Simulation summary

Q: What does HSE06 give for CeHoH<sub>2</sub>I<sub>4</sub> (P-6m2, #187) (remark: 4f levels left out)?
A: The computed least direct gap is 3.38 eV.

Task: estimate the r²SCAN+rVV10 result for C<sub>14</sub>H<sub>28</sub>Eu<sub>2</sub>N<sub>4</sub>O<sub>24</sub> (P-1, #2).
Answer: mean Bader charge (N) -1.30 e, mean Bader charge (H) 0.56 e, mean Bader charge (Eu) 2.22 e, mean Bader charge (C) 1.09 e and mean Bader charge (O) -1.26 e

Task: estimate the r2SCAN result for La<sub>2</sub>Ag<sub>4</sub>Zn<sub>5</sub> (Fmmm, #69).
Answer: interband ε2 (0.5 eV) 76, interband ε2 (0.75 eV) 50, interband ε2 (1 eV) 42, interband ε2 (1.25 eV) 29, interband ε2 (1.5 eV) 22 and interband ε2 (2 eV) 16

Q: What does r2SCAN give for Sc<sub>3</sub>MgRh<sub>4</sub> (R-3m, #166)?
A: The states at the Fermi level is 0.30 per eV per atom.

Task: estimate the r2SCAN result for Y<sub>13</sub>Ag<sub>2</sub> (P-1, #2).
Answer: electrons outside the atoms per formula unit 0.12

Task: estimate the HSE06 result for Rb<sub>3</sub>Pb<sub>2</sub>Br<sub>3</sub>Cl<sub>4</sub> (Imm2, #44).
Answer: computed band gap 3.1 eV

Task: estimate the r2SCAN result for ZrSiAs (P4/nmm).
Answer: reflectance (450 nm) 49 %, reflectance (550 nm) 46 %, reflectance (633 nm) 41 % and reflectance (650 nm) 41 %

Q: What does r²SCAN+U give for LaMnTeO<sub>6</sub> (C2/c, #15)?
A: The mean spins with what they induce (Mn) is 4 μB.